First-principles data

Formula  Symmetry  System  Functional  Remark  Result  measured
TiWN2  P-6m2  -  PBEsol  -  density of states N(E) averaged over approximately E$_{F}$ ± 0.4 eV 0.233 states/eV per atom  -
Ti2PtNiSi2  P21/m  -  PBE  doubtful: it includes the strain energy of another functional's geometry  E$_{form}$ -0.91 eV atom⁻¹  -
TaMoS3Se  P3m1  neutral S vacancy (site 3 of 3), 24-atom cell, from the pure elements  PET-MAD-S 1.6 (machine-learned potential)  doubtful: it includes the strain energy of another functional's geometry  formation energy E$_{f}$ 3.37 eV  -
C40 chromium disilicide(0001) slab  -  10.6 Å film  MACE-MPA-0 (machine-learned potential)  -  specific surface energy 1.65 J m-2  -
KLi2PS4  I-42m  neutral Li-on-P antisite, 32-atom cell, from the pure elements  PBE  -  formation energy E$_{f}$ 2.46 eV  -
Ti$_{5}$CN$_{4}$  I4/m  tungsten replacing titanium (next to 2 C and 4 N), 1 in 15  LDA  -  density of states N(E) averaged over approximately E$_{F}$ ± 0.4 eV 0.408 states/eV per atom  -
zinc-blende cadmium telluride  -  indium replacing cadmium, 1 in 16  PBEsol  doubtful  energy of substitution 0.79 eV  -
Sn$_{2}$Pb$_{2}$SO$_{3}$  -  ultrathin sheet  HSE06@PBE  -  valence band maximum below the vacuum level 5.11 eV  -
NiCoSi$_{2}$(100) slab  Pmn2$_{1}$  7.9 Å film  PBE  -  density of states N(E) averaged over approximately E$_{F}$ ± 0.2 eV 0.488 states/eV per atom  -
PbSrS$_{2}$O$_{6}$  Pm  -  SevenNet-l3i5 (machine-learned potential)  -  cell volume per atom 15.2 A^3/atom  -
TiNbN$_{2}$(10-10) slab  P-3m1  7.6 Å film  PBEsol  -  ⟨d$_{NN}$⟩ 2.083 Å; vertical distance between the film's topmost and bottommost nuclei 6.234 Å; smallest interatomic separation 1.987 Å  -
CsCl-type FeTi  -  -  WC  -  density of states N(E) averaged over approximately E$_{F}$ ± 0.2 eV 0.301 states/eV per atom; average band velocity magnitude at E$_{F}$ 3.970 10⁵ m/s  -
Al$_{2}$NiTi(100) slab  I4/mmm  4.3 Å film  PBE  -  specific surface energy 1.37 J m-2  -
orthorhombic bismuth niobate  -  germanium replacing bismuth, 1 in 8  PBEsol  -  length of lattice vector a 5.665 Å; lattice constant b 11.69 Å; c lattice constant 4.985 Å; avg. dopant–NN distance (4 neighbors) 1.928 Å; ΔV$_{atom}$/V$_{atom}$ -0.373 %  -
Al$_{2}$NP  R3m  germanium replacing aluminum (4-fold site), 1 in 14  r2SCAN  -  calculated energy gap between occupied and unoccupied states 0.000 eV  -
YI$_{3}$ (yttrium iodide)  R-3  -  SevenNet-l3i5+D3(BJ) (machine-learned potential)  -  E$_{form}$ -1.74 eV atom⁻¹  formation enthalpy = -598 kJ/mol (298 K)
4H-silicon carbide  P6$_{3}$mc  boron replacing silicon (site 1 of 2), 1 in 16  r2SCAN  -  calculated largest gap near E$_{F}$ 2.429 eV; calculated energy gap between occupied and unoccupied states 0.000 eV  undoped SiC (4H, P63mc): band gap = 3.23 eV (indirect)
V$_{2}$LuYO$_{8}$(100) slab  I-4m2  7.1 Å film  PBE  -  specific surface energy 0.49 J m-2  -
ilmenite-type lithium metaarsenate(11-20) slab  -  9.6 Å film  revPBE+D3(BJ)  -  valence band maximum below the vacuum level 7.39 eV  -
zinc-blende SiGe  F-43m  -  PBE  -  cell volume per atom 22.1 A^3/atom  -
Au  Fm-3m  (111) surface, 21.2 Å film  WC  doubtful: it includes the strain energy of another functional's geometry  specific surface energy 0.96 J m-2  Au (Fm-3m): mean surface energy = 1.4 J/m² (solid-vapor)
PdCo(11-20) slab  R-3m  9.4 Å film  PBE  -  electron work function 4.42 eV  -
B11 TiAg  P4/nmm  (100) surface, 7.2 Å film  PBEsol  -  electron work function 3.70 eV  -
Ga$_{2}$In$_{2}$PAs$_{3}$(11-20) slab  R3m  10.2 Å film  r2SCAN  -  calculated band gap E$_{g}$ 1.06 eV  -
Ti$_{2}$ZrHfSi$_{8}$  Cm  vanadium replacing titanium, 1 in 4  LDA  doubtful: it includes the strain energy of another functional's geometry  energy of substitution 1.07 eV  -
SnSSe  Cm  sheet, 1 layer  PBEsol+D3(BJ)  doubtful  valence band maximum below the vacuum level 6.08 eV  -
paraelectric lithium niobate  -  -  PBE  -  E$_{form}$ -2.59 eV atom⁻¹  LiNbO3 (hexagonal, R3c): formation enthalpy = -1365.2 kJ/mol (298 K)
Cr$_{2}$Cl$_{3}$Br$_{3}$  -  ultrathin sheet  LDA  doubtful  E$_{vac}$ − E$_{CBM}$ 4.73 eV  -
Ga$_{4}$InSb$_{5}$  Cm  -  MACE-MPA-0 (machine-learned potential)  -  E$_{form}$ -0.15 eV atom⁻¹  -
BiMn$_{2}$SbSe$_{4}$I$_{2}$  Cm  -  LDA  -  total magnetic moment per atom 1.00 Bohr magnetons per atom  -
GaInSbAs  R3m  cadmium replacing indium, 1 in 7  LDA  doubtful  energy of substitution 0.37 eV  -
NiCo$_{2}$Si$_{6}$(100) slab  Immm  7.5 Å film  WC  -  density of states N(E) averaged over approximately E$_{F}$ ± 0.2 eV 0.520 states/eV per atom  -